{"formula": "tetragonal AuCuFe2As2", "sg": "P-4m2", "xc": "DFT-PBE", "formation energy [eV per atom]": 0.2}
{"formula": "trigonal Si4C3Ge", "sg": "P3m1", "case": "external pressure of 3 GPa", "xc": "DFT (LDA)", "density of states within about 0.2 eV of the Fermi level [states/eV per atom]": 0.228}